DFT-PBEsol run on EuAgSeF (space group P4/nmm) finished: DOS within ~0.2 eV of EF = 2.548 states/eV per atom, spin polarization near EF = 98.74 %, maximum atom-resolved spin moment = 6.711 Bohr magnetons
DFT-r2SCAN run on tetragonal TiRh2Al3 (space group P4/mmm) finished: cell volume per atom = 14.2 Å^3/atom